Computed values

When a surface O atom (bonded to 2 Si, and to Hf of the adsorbate; 1.5 Å below the adsorbate-free surface's top heavy atom; one of 2 alike) beside intact adsorbed HfBr4 on a-SiO₂ with CH₃ bonded to surface Si at 4.1 groups/nm² (θ = 0.69 nm⁻²) is calculated with r2SCAN+rVV10 (remark: one small patch, and a learned potential made the glass), the smallest bond length d(O–Si) is 1.63 Å, the longest O–Si bond is 1.66 Å and the interatomic distance of the O-Hf bond (substrate to adsorbate) is 2.35 Å.

When an O atom (bonded to 2 Si of the surface) of reacted O3 (split into O (on Si) and O2 (on Ge and Si)) on hydrogen-passivated Si₀.₅Ge₀.₅(100)-2×1 surface (one H on each dimer atom) (θ = 0.82 nm⁻²) is calculated with r2SCAN+rVV10 (remark: one random arrangement of the alloy; other products may be lower), the length of the shortest bond from oxygen to surface silicon is 1.63 Å, the longest O–Si bond length to the surface is 1.66 Å and the z coordinate relative to the highest non-hydrogen atom of the slab without adsorbate is -0.2 Å.